First-principles data

4H-silicon carbide, Zn in an interstitial position, neutral defect in the 4H polytype by r²SCAN + T-matrix (remark: not checked against measurements) → frequency of the lowest phonon-scattering resonance, sharp or broad, determined from scattering phase shifts 2.8 THz
zinc-blende GeSi in F-43m, interstitial Zn, ordered model, neutral by r²SCAN + T-matrix (remark: not checked against measurements; the real, disordered material conducts heat much less well) → frequency of the lowest phonon-scattering resonance, sharp or broad, determined from scattering phase shifts 2.3 THz
aluminum nitride (AlN), Br atom occupying a N lattice site, charge state +2 by r²SCAN + T-matrix (remark: not checked against measurements; the defect's scattering is probably a little low; a charged defect's resonance can depend on the cell's size) → frequency of the lowest phonon-scattering resonance, sharp or broad, determined from scattering phase shifts 4.4 THz
beta-silicon nitride in P6$_3$/m, #176, Hf atom occupying a Si lattice site, neutral charge state by HSE06 (partly with r²SCAN force constants) + T-matrix (remark: not checked against measurements; this method makes the pure crystal's conductivity far too high) → frequency of the lowest phonon-scattering resonance, sharp or broad, determined from scattering phase shifts 2.8 THz
cassiterite (tin dioxide), Ti atom occupying a Sn lattice site, neutral charge state by PBEsol (partly with r²SCAN force constants) + T-matrix (remark: not checked against measurements) → frequency of the lowest phonon-scattering resonance, sharp or broad, determined from scattering phase shifts 6.6 THz
diamond (carbon), substitutional Cl, charge state +1 by HSE06 (partly with r²SCAN force constants) + T-matrix (remark: not checked against measurements; from a small supercell, whose images affect the defect strongly) → frequency of the lowest phonon-scattering resonance, sharp or broad, determined from scattering phase shifts 11 THz
β-gallium(III) oxide in C2/m, #12, vacant Ga lattice site, Ga_tet site, -3 charge state by PBEsol (partly with r²SCAN force constants) + T-matrix (remark: not checked against measurements; the defect's scattering is probably a little low; a charged defect's resonance can depend on the cell's size; the change in the bonds probably reaches beyond the atoms calculated; a lower structure may have been missed; this charge state may not be the stable one) → frequency of the lowest phonon-scattering resonance, sharp or broad, determined from scattering phase shifts 3.0 THz